Simulation summary

With DD-r2SCAN, we obtain for interstitial Ir in monoclinic HfO2 (P21/c) (net spin 1 μB at charge +2 and 0 μB at charge +1) (remark: the host also self-traps holes; such barriers missed their lab check, and real ones can be far lower) a Marcus capture barrier (hole capture at charge +1) of 0.89 eV. Calculations on a vacancy on the C sublattice paired with a Ga-on-Si substitution (V_C–Ga_Si) in 4H-SiC (hexagonal Si site plus cubic (k) C site, M(q = +1) = 0 μ_B, M(q = 0) = 1 μ_B) with DFT-r2SCAN (remark: such barriers missed their lab check, and real ones can be far lower) yield a Marcus capture barrier (electron capture at charge +1) of 0.14 eV, a classical capture barrier from the configuration-coordinate curves (hole capture at charge 0) of 0.88 eV and a Marcus capture barrier (hole capture at charge 0) of 0.79 eV. With HISS, we obtain for Zn on Si's site next to interstitial Ni in diamond cubic Si (Fd-3m) (net spin 2 μB at charge 0 and 1 μB at charge -1) (remark: the spin is unsure; such barriers missed their lab check, and real ones can be far lower) a Marcus capture barrier (electron capture at charge 0) of 0.68 eV and a Marcus capture barrier (hole capture at charge -1) of 0.61 eV.